Calculated properties

Hf3SiO8 (space group C2/m) by SevenNet-0 (machine-learned potential) => volume 11 Å³/atom
MgFe$_2$SnO$_6$ (space group R3), Na-on-Mg substitution (NaMg), 1 in 4 by PBEsol => net spin moment of the cell 3.001 μB, largest spin moment on one atom 3.661 μB
rock-salt HfN (space group Fm-3m), H substituting for N, 1 in 16 by optB88-vdW (remark: doubtful: it includes the strain energy of another functional's geometry) => substitution energy 3.5 eV
RbNaH$_2$O$_2$ (space group Pm) by PBE => lattice constant a 4.297 Å, lattice constant b 4.130 Å, lattice constant c 6.149 Å
HgZn$_2$Sn$_3$P$_6$ (space group P$\bar{4}$m2), neutral Hg-on-Zn antisite defect (HgZn), 24-atom cell by PBE => mean outward shift of the defect site's first shell of neighbours 0.140 Å, largest shift of a host atom 0.163 Å
MoSSe, Bi substituting for Mo (next to 4 S and 2 Se) in a sheet, 25% Bi by rev-vdW-DF2 => work function 5.6 eV
(1 0 0)-oriented ZrCuSi$_2$ surface (space group P4/nmm), 7.4 Å film by RPBE (remark: doubtful: it includes the strain energy of another functional's geometry) => surface energy 1.8 J/m2
HfSSe (space group R3m), two-dimensional (2D) nanosheet, 4 layers by PBE0@PBE => theoretical smallest direct gap 2.252 eV
(10$\bar{1}$0)-oriented AlCu surface (space group R$\bar{3}$m), 5.6 Å film by PBE => mean distance to the nearest neighbour 2.515 Å, distance between the film's outermost nuclei 4.801 Å, shortest distance between two atoms 2.474 Å
ordered Sn$_{0.5}$Ge$_{0.5}$ (space group P3m1), P-on-Ge substitution (PGe) (site 2 of 3), 1 in 12 by r2SCAN (remark: doubtful: it includes the strain energy of another functional's geometry) => substitution energy 0.5 eV
NiPtAs$_4$ (space group P2$_1$/c), P-on-As substitution (PAs) (next to 1 As, 2 Ni and 1 Pt), 1 in 16 by PBEsol => substitution energy -0.1 eV
ordered Si$_{0.5}$Ge$_{0.5}$ (space group Cm), neutral Ge vacancy (VGe) (site 3 of 4), under -2% of biaxial strain in the (11-20) plane ({110} on the underlying cubic axes), 32-atom cell by GFN1-xTB (tight binding) => theoretical gap between filled and empty levels 0.000 eV
TiVSnS$_6$ (space group Cm), two-dimensional (2D) nanosheet, 1 layer by PBE+D3(BJ) => cleavage energy 0.5 J/m2
Sn$_3$Ge$_4$Si$_5$ (space group P3m1), neutral Si-on-Ge antisite defect (SiGe) (site 2 of 4), 36-atom cell, from the pure elements by PBE => defect formation energy 0.1 eV
TiTa$_2$NbC$_4$ (space group P$\bar{1}$) by r2SCAN => lattice constant a 3.142 Å, lattice constant b 5.439 Å, lattice constant c 5.440 Å, density 10.44 g/cm³, mean distance to the nearest neighbour 2.202 Å, mean distance from Ti to its 6 nearest neighbours 2.209 Å
Pt2Si (space group I4/mmm) by PBE => density of states within about 0.4 eV of the Fermi level 0.275 states/eV per atom
(1 1 0)-oriented GaP surface, 5.8 Å film by MS2 => electron affinity 5.1 eV; vs observed: electron affinity 3.45 eV (single crystal, (110) face, cleaved surface, approximate preliminary value, photoemission)
ZnSiN$_2$ (space group P3m1) by PBE => mean electron mass 0.24 m_e
Al$_6$P$_4$AsSb (space group Cm) by PBE => theoretical widest gap near the Fermi level 1.114 eV, theoretical gap between filled and empty levels 1.114 eV
TaRhCo$_2$ (space group P4/mmm) by AM05 => density of states within about 0.4 eV of the Fermi level 0.965 states/eV per atom
LuTiN$_2$ (space group P4/mmm) by MACE-MPA-0 (machine-learned potential) => lowest optical phonon at the zone centre (negative if imaginary) 157.8 cm⁻¹
α-MoB$_2$ by r2SCAN => lattice constant a 3.020 Å, lattice constant c 3.327 Å, density 7.431 g/cm³, mean distance to the nearest neighbour 1.966 Å, shortest distance between two atoms 1.744 Å; vs observed: a = 3.05 Å (AlB2 (C32) type, boron-deficient, near 70 at.% B, X-ray diffraction), density 7.9 g/cm³ (C32)
ordered Ge$_{0.25}$Si$_{0.75}$O$_2$ (space group P2/m) by PBEsol => bulk modulus 276 GPa
MoNbS$_2$Se$_2$ (space group P$\bar{6}$m2) by PBE+D3(BJ) => lattice constant a 3.275 Å, lattice constant c 12.33 Å
orthorhombic ZnGeN2 (space group Pna21) by PBE0@PBE => theoretical smallest direct gap 3.951 eV; vs observed: band gap 3.2 eV
(1 1 0)-oriented B2 RhAl surface, 8.5 Å film by PBEsol => density of states within about 0.2 eV of the Fermi level 0.425 states/eV per atom
TaTi$_3$Si$_4$ (space group Pmmm), Zr-on-Ti substitution (ZrTi) (site 2 of 3), 16.7% Zr by r2SCAN => lattice constant a 3.641 Å, lattice constant b 4.444 Å, lattice constant c 7.534 Å, mean distance from the doped site to its 12 nearest neighbours 2.878 Å, change in volume per atom 2.832 %
(11$\bar{2}$0)-oriented ordered Cs$_{0.25}$K$_{0.75}$Cl surface (space group R$\bar{3}$m), 6.9 Å film by WC => electron affinity 0.8 eV
BiIn$_2$SbTe$_6$ (space group Cm) by PET-MAD-S 1.6+D3(BJ) (machine-learned potential) => lowest optical phonon at the zone centre (negative if imaginary) 34.69 cm⁻¹
(0 0 1)-oriented CaI$_2$ surface (space group Pnnm), 11.4 Å film by r2SCAN => ionization energy 6.3 eV
Ti$_3$GeO$_8$ (space group P3m1) by PBEsol => density 2.035 g/cm³, mean distance to the nearest neighbour 1.776 Å, lattice constant a 5.830 Å, lattice constant c 9.541 Å, mean distance from Ti to its 4 nearest neighbours 1.801 Å, mean distance from Ge to its 4 nearest neighbours 1.743 Å
(1 1 0)-oriented Fe$_2$PtNi surface (space group Pmmm), 4.2 Å film by PBEsol => density of states within about 0.2 eV of the Fermi level 1.182 states/eV per atom, spin polarisation near the Fermi level -63.27 %, largest spin moment on one atom 2.939 μB